{"formula": "Sn2Ge2Se2STe", "sg": "Pm", "xc": "r2SCAN meta-GGA", "remark": "doubtful: it includes the strain energy of another functional's geometry", "energy relative to the composition-weighted average of Sn₂Ge₂Se₃Te and Sn₂Ge₂S₃Te in their Pm forms [meV atom⁻¹]": -3.889}